Simulation summary

| crystal | symmetry | functional | maximum site-projected spin moment [μB] |
|---|---|---|---|
| Mn₂S₄Ta | C2/m, no. 12 | HSE06 | 4.046 |